Simulation summary

## rhombohedral Ba2Mg(BO3)2 (space group R-3m, #166)
AMSET (on r2SCAN's bands) results
electron mobility (μ_e) in the PD: 15.8 cm2/V·s
hole mobility in the photodiode: 4.7 cm2/V·s

## NaCl-type scandium monosulfide
DFT (r2SCAN) results
electrical resistivity of a square nanowire 8 nm wide at 300 K (r2SCAN, with any SOC correction): 38.2 μΩ cm
Drude momentum relaxation time of electrons at 300 K in r2SCAN, with any spin-orbit coupling correction included: 3.4 fs
phonon contribution to the resistivity at 77 K from Ziman's formula with the r2SCAN functional and any spin-orbit coupling (SOC) correction: 5.37 μΩ cm
r²SCAN intraband plasma frequency with spin-orbit coupling correction, if any: 6.70 eV
r2SCAN phonon-limited temperature coefficient of resistivity α at 300 K with any correction for spin-orbit coupling: 0.358 % per K
r2SCAN electrical resistivity anisotropy ratio (max/min, including any SOC correction): 1.00

## monoclinic dithallium tritelluride (space group Cc, #9)
DFT (r2SCAN) results
shear modulus: 6 GPa
Young's modulus: 17 GPa

## orthorhombic Pr2NiSn6 intermetallic (space group Amm2, #38)
DFT (r2SCAN) results
ρ: 7.46 g/cc
signed distance to the hull of all other phases (positive above): -4 meV atom⁻¹
total DOS at the Fermi energy: 0.27 per eV per atom